First-principles data

Compound & Symmetry & Functional & Volume [Å³ per atom] \\
\hline
NiSnGe & F-43m & optB88-vdW & 18.6 \\
B2PSb & P-4m2 & DFT-PBEsol & 14.4 \\